DFT results

With LDA, we obtain for TiMo3S6Te2 in P1 a density of states N(E) averaged over approximately EF ± 0.4 eV of 0.385 states/eV per atom.

With WC, we obtain for Sb substituting for Se in a sheet of Mg2SeI2 (1 in 7) an ionization potential of 5.55 eV.

Calculations on the (001) surface plane of ordered K0.5Li0.5CuCl2 in I222, No. 23 (4.0 Å film) with mBEEF (remark: doubtful: the result may owe much to the strain of another method's geometry) yield an electron affinity of 2.52 eV.

With HSE06, we obtain for the Sr(Na) defect in NaH3PNO3 in P63, No. 173 (1 in 6) (remark: doubtful: the cell isn't fully relaxed) a computed width of the largest electronic gap close to EF of 6.484 eV and a computed E_LUMO − E_HOMO of 0.000 eV.

With HSE06, we obtain for the (110) surface of Pb5Se4Te in I4/mmm (12.4 Å film) a computed Eg of 1.29 eV.

Calculations on the (100) surface of Co2Pd2Ni5 in C2/m (20.5 Å film) with HSE06 yield a density of states N(E) averaged over approximately EF ± 0.2 eV of 0.239 states/eV per atom, a spin polarization near the Fermi level of -21.35 % and a maximum site-projected spin moment of 2.493 μB.

Calculations on the neutral In(Sb) defect in double perovskite InSr2SbO6 (40-atom cell) with r2SCAN+D3(BJ)-ATM yield a total spin magnetic moment of the cell of 2 μB and a maximum site-projected spin moment of 0.219 μB.

With PBEsol, we obtain for the (010) surface of PbCd3S4 in Cm (6.3 Å film) an electron affinity of 3.63 eV.

With r2SCAN+D3(BJ), we obtain for ordered Si0.25Ge0.75S2 in P1, No. 1 a crystallographic density Dx of 2.906 g/cm^3, a mean NN distance of 2.183 Å, an a of 5.942 Å, a b of 6.143 Å, a c-axis lattice parameter of 8.053 Å and an average nearest-neighbor distance around Si (CN = 4) of 2.135 Å.

Calculations on a neutral O vacancy (site 1 of 2) in SrCaCr2O8 in I-4m2 (36-atom cell) with HSE06 yield an average outward breathing displacement of the defect's nearest neighbours of 1.040 Å and a maximum change in position of a host atom of 1.041 Å.

Calculations on the Nb(Ti) defect (site 2 of 3) in Al2TaTi3C2 in P3m1, No. 156 (1 in 12) with HSE06 yield a substitution energy E_sub of 0.12 eV.

Calculations on the (101) surface plane of HgAg2I4 in I-42m, No. 121 (17.0 Å film) with GAM yield an ionization potential of 5.91 eV.

With HSE06, we obtain for the neutral Ga(Sb) defect (site 2 of 6) in AlGa5Sb6 in Pm, No. 6 (24-atom cell, from the pure elements) (remark: doubtful: it includes the strain energy of another functional's geometry) a formation energy E_f of 1.79 eV.

Calculations on ordered Hf5Mo0.5W0.5Cu2 in Cmmm, No. 65 with r²SCAN (remark: doubtful: it includes the strain energy of another functional's geometry) yield an enthalpy of formation of 0.02 eV atom⁻¹.

With r²SCAN, we obtain for the neutral Ge(Pt) defect in GaPtGe in F-43m, No. 216 (24-atom cell) an average outward breathing displacement of the defect's nearest neighbours of 0.106 Å and a maximum change in position of a host atom of 0.132 Å.

With PBEsol, we obtain for WNiO4 in P21/c, No. 14 a lowest zone-center optical phonon frequency (negative if imaginary) of -72.50 cm^-1.